Simulation summary

At the RPBE on r2SCAN+rVV10 geometries level, ferroelectric orthorhombic (Pca2_1) Hf0.5Zr0.5O2(001) sandwiched between short-circuited Si-terminated CoSi2(001) electrodes (8 cation planes thick, ordered alloy, fluorite-type CoSi2 strained to fit the film, abrupt single-domain model, polarization counted from cubic fluorite, with 1 O removed for each outermost cation at its top interface) (remark: not checked against measurements; the electrode is strained by up to 5.1%; electrons in the film probably pin an interface's barrier) shows a difference between the polarities in the two interfaces' mean electron barrier (polarized up minus down) of -0.62 eV. At the RPBE on r2SCAN+rVV10 geometries level, an MFM capacitor of wurtzite-structure Al0.67Sc0.33N (0001) on Pt(111) and under Au(111), with the electrodes shorted (8 cation planes thick, ordered alloy with zigzag chains of the rarer cation, fcc Pt and fcc Au strained to fit the film, abrupt single-domain model) (remark: not checked against measurements) shows a difference between the polarities in the two interfaces' mean electron barrier (polarized up minus down) of -0.56 eV and an energy difference between the polarities (polarized up minus down) of -0.19 J/m². At the r2SCAN+rVV10 level, a shorted capacitor of polar (Pca21) Hf0.5Zr0.5O2 (001) between Ti-ended TiN(111) electrodes (8 cation planes thick, ordered alloy, rock-salt TiN strained to fit the film, abrupt single-domain model, polarization counted from cubic fluorite, with Pt in place of the metal of the electrode's first plane at its top interface) (remark: not checked against measurements; an electrode reconstructed) shows a difference between the polarities in the two interfaces' mean electron barrier (polarized up minus down) of 0.39 eV, an energy difference between the polarities (polarized up minus down) of -2.23 J/m² and a voltage on the top electrode that makes both polarities equally stable (to first order) of 2.29 V. According to PBEsol on r2SCAN+rVV10 geometries, a tetragonal BaTiO3(001) thin film (space group P4mm) with platinum (001) top and bottom electrodes shorted together (17 cation planes thick, ending in BaO, fcc Pt strained to fit the film, abrupt single-domain model, with Sr in place of all the outermost cations at its top interface) (remark: not checked against measurements) has a difference between the polarities in the two interfaces' mean electron barrier (polarized up minus down) of -0.37 eV and an energy difference between the polarities (polarized up minus down) of 0.37 J/m². At the TASK on r2SCAN+rVV10 geometries level, a wurtzite-phase Al0.67Sc0.33N (0001) layer between two grounded Ti-terminated TiN (111) contacts (8 cation planes thick, ordered alloy with zigzag chains of the rarer cation, rock-salt TiN strained to fit the film, single domain, with 1/3 F added for each outermost cation at its top interface) (remark: not checked against measurements; the electrode is strained by up to 5.6%; an interface reacted; a band edge is near the Fermi level in r2SCAN+rVV10, so carriers may spill into the film) shows a difference between the polarities in the two interfaces' mean electron barrier (polarized up minus down) of -0.15 eV. According to r2SCAN+rVV10, the short-circuited W(110)/Pca2_1-Hf0.5Zr0.5O2(001)/W(110) heterostructure (8 cation planes thick, ordered alloy, bcc W strained to fit the film, abrupt single-domain model, polarization counted from cubic fluorite, with Nb in place of the metal of the electrode's first plane at its top interface) (remark: not checked against measurements) has a difference between the polarities in the two interfaces' mean electron barrier (polarized up minus down) of -0.26 eV, an energy difference between the polarities (polarized up minus down) of 0.72 J/m² and a voltage on the top electrode that makes both polarities equally stable (to first order) of -0.62 V.